compound, space group, system, theory, remark, result
beta-Ga2O3, -, "substitutional F impurity at the O site neighboring a vacant Ga site, charge 0, spin 1, on the Ga site with 4 O at a mean 1.84 Å and the O site with 3 Ga at a mean 1.91 Å, about C1 symmetry, nucleus: F with 2 Ga at 1.95 to 1.97 Å, part of the defect, 7.39 Å from the atom with the most spin", r²SCAN on HSE06 geometries, -, net spin on the atom (in its Voronoi cell) 0.001 electrons
HfO2, "Pca2_1, no. 29", "substitutional Ta impurity at the Hf site neighboring a substitutional Zr impurity at the Hf site, charge -1, spin 1, about C1 symmetry, nucleus: Ta with 7 O at 2.12 to 2.30 Å, part of the defect and with the most spin", HSE06, the electron may be partly the host's own, net spin on the atom (in its Voronoi cell) 1.306 electrons; net s spin on the atom (in its PAW sphere) 0.129 electrons; net p spin on the atom (in its PAW sphere) 0.002 electrons; net d spin on the atom (in its PAW sphere) 1.256 electrons; net f spin on the atom (in its PAW sphere) 0.002 electrons
h-BN, P63/mmc, "Si on B's site next to a vacancy of N, at the measured lattice, charge +1, spin 1/2, about C2 symmetry, nucleus: B with 2 N at 1.41 to 1.42 Å, with the most spin, mean of 2 alike", HSE06, -, net spin on the atom (in its Voronoi cell) 0.302 electrons; net s spin on the atom (in its PAW sphere) 0.041 electrons; net p spin on the atom (in its PAW sphere) 0.141 electrons
hafnon (HfO4Si), -, "substitutional P impurity at the Si site neighboring a substitutional P impurity at the Si site, charge +1, spin 1/2, about C1 symmetry, nucleus: Si with 4 O at 1.62 to 1.63 Å, 5.51 Å from the atom with the most spin", DD-PBE0 on HSE06 geometries, this charge is never the stable one, net spin on the atom (in its Voronoi cell) 0.001 electrons
alpha-Al2O3, "R-3c, no. 167", "substitutional Ca impurity at the Al site neighboring Cu in an interstitial position, charge +2, spin 1, about C1 symmetry, nucleus: Cu with 6 O at 1.87 to 1.92 Å and 1 Al at 2.27 Å, part of the defect and with the most spin", HSE06, -, net spin on the atom (in its Voronoi cell) 1.002 electrons; net s spin on the atom (in its PAW sphere) -0.010 electrons; net p spin on the atom (in its PAW sphere) -0.018 electrons; net d spin on the atom (in its PAW sphere) 1.029 electrons
bixbyite O3Y2, -, "substitutional Si impurity at the Y site neighboring a vacant Y site, charge -1, spin 1/2, on the Y site with 6 O at a mean 2.28 Å and the Y site with 6 O at a mean 2.28 Å, about C1 symmetry, nucleus: Y with 6 O at 2.24 to 2.33 Å, 4.96 Å from the atom with the most spin", PBEsol on HSE06 geometries, this charge is never the stable one, net spin on the atom (in its Voronoi cell) 0.003 electrons
3C-SiC, F-43m, "Cu on Si's site, 3C polytype, charge -2, spin 1/2, about C1 symmetry, nucleus: C with 3 Si at 1.80 to 1.83 Å and 1 Cu at 2.03 Å, 2.03 Å from the atom with the most spin", r²SCAN on HSE06 geometries, -, net spin on the atom (in its Voronoi cell) 0.095 electrons
GaP, -, "substitutional N impurity at the P site neighboring a substitutional Si impurity at the Ga site, charge 0, spin 1/2, about Cs symmetry, nucleus: Ga with 4 P at 2.35 to 2.42 Å, 4.08 Å from the atom with the most spin", r²SCAN on HSE06 geometries, probably depends on the cell's size, net spin on the atom (in its Voronoi cell) 0.013 electrons
beta-Si3N4, P63/m, "Ge on Si's site next to Ge on Si's site, charge -1, spin 1/2, about C1 symmetry, nucleus: Si with 4 N at 1.65 to 1.74 Å, 3.02 Å from the atom with the most spin", r²SCAN on HSE06 geometries, this charge is never the stable one, net spin on the atom (in its Voronoi cell) 0.030 electrons
C, Fd-3m, "Au on C's site, charge -1, spin 1, about C3v symmetry, nucleus: C with 3 C at 1.48 to 1.49 Å and 1 Au at 1.89 Å, 1.89 Å from the atom with the most spin", r²SCAN on HSE06 geometries, -, net spin on the atom (in its Voronoi cell) 0.006 electrons
diamond cubic Si, Fd-3m, "Pt on Si's site next to Se on Si's site, charge +1, spin 1/2, about C1 symmetry, nucleus: Pt with 3 Si at 2.32 to 2.34 Å and 1 Se at 2.52 Å, part of the defect and with the most spin", r²SCAN on HSE06 geometries, sensitive to the k-mesh, net spin on the atom (in its Voronoi cell) 0.224 electrons
hexagonal La2O3, -, "substitutional F impurity at the O site neighboring a vacant O site, charge -1, spin 1, on the O site with 6 La at a mean 2.73 Å and the O site with 4 La at a mean 2.39 Å, about Cs symmetry, nucleus: F with 6 La at 2.67 to 2.95 Å and 3 O at 2.96 to 3.06 Å, part of the defect, 4.91 Å from the atom with the most spin", HSE06, -, net spin on the atom (in its Voronoi cell) 0.038 electrons; net s spin on the atom (in its PAW sphere) 0.001 electrons; net p spin on the atom (in its PAW sphere) 0.004 electrons